Al$_2$CoMnRh$_2$Ti$_2$ [P$\bar{4}$m2]; r2SCAN; universal elastic anisotropy index: 1.2
BeZnGe2As4 [I-4], O on As's site; HSE06; acceptor level (−1/0) above E$_v$: 0.43 eV; acceptor level (−1/0) below E$_c$: 0.87 eV
BiCoF6 [P-1]; r2SCAN+U; electric field gradient (EFG) V$_{zz}$ at bismuth nuclei: 4.95 ×10²¹ V/m²; EFG asymmetry (Bi): 0.86; magnitude of the Bi quadrupole coupling constant: 50.5 MHz; highest Bi NQR frequency: 7.89 MHz
amorphous SnO2, Mn on Sn's site, mean over sites; HSE06 (remark: this method missed its lab check; a learned potential made the glass; only 1 of 6 sites gave a value); vertical CTL (0 → -1) vs. VBM: 2.71 eV; energy separation from the vertical 0 → -1 level up to the conduction band edge: -0.33 eV
FeLa$_2$Ru$_2$ [Immm]; r2SCAN+SOC; magneto-crystalline anisotropy energy density K$_{MCA}$: 0.011 MJ/m³; MCA energy: 0.0070 meV per magnetic atom
FePZr [Pnma]; r2SCAN; antiferromagnetic transition temperature: 567 K; Curie–Weiss θ: 377 K
Bi$_4$GeTe$_7$ [P$\bar{3}$m1], conduction electrons; HSE06+SOC; maximum power factor per unit relaxation time (PF/τ) at room temperature: 2.5 ×10¹⁰ W/(m K² s); maximum power factor per unit relaxation time (PF/τ) at 600 K: 7.3 ×10¹⁰ W/(m K² s); maximum power factor per unit relaxation time (PF/τ) at 900 K: 16 ×10¹⁰ W/(m K² s)
Ba$_2$O$_6$TiZr [Fm$\bar{3}$m], interstitial hydrogen, growth conditions giving the lowest defect formation energy; r2SCAN with HSE06 band edges (remark: further charges may be stable); E$_{form}$ (E$_F$ at midgap): 0.47 eV